* a-SiO$_{2}$ with an OH site density of 4.1 sites/nm², reaction O-H* + TaCl5 → O-TaCl4* + HCl at a full inhibitor layer of (dimethylamino)trimethylsilane (bound by SiMe3(NMe2) + H* → SiC3H9* + C2H7N; 2.8 per nm²), less one molecule per cell,, cell footprint 1.45 nm², gas pressure set to 10 Pa: transition-state theory on r²SCAN+rVV10 (remark: not checked against measurements; one patch of a glass that a learned potential made; the slab has a lower form; with estimated vibrations) log10 of the site-normalised net rate (s⁻¹) at 250 °C, parallel reactions not considered -0.3, log10 of the site-normalised net rate (s⁻¹) at 400 °C, parallel reactions not considered -0.4, log10 of the site-normalised net rate (s⁻¹) at 550 °C, parallel reactions not considered -0.4